We ran RPA+rSE@PBEsol//r²SCAN+rVV10 on adsorbed CH<sub>4</sub> on TMS-capped α-cristobalite SiO<sub>2</sub>(101), 2.4 O-TMS/nm² and 2.4 OH/nm² (not dissociated, surface concentration 0.61E14 cm-2) (remark: not checked against measurements; one of several forms of this termination) and found that its E<sub>ad</sub> (negative values indicate attraction to the surface) is -0.20 eV.
When Sn(NMe2)4 adsorbed on β-Si3N4(0001) with 6.0 NH2 and 6.0 NH per nm² (not dissociated, surface concentration 0.67E14 cm-2) is calculated with ωB97M-V//r²SCAN+rVV10 (remark: not checked against measurements), the E<sub>ad</sub> (negative values indicate attraction to the surface) is -0.94 eV.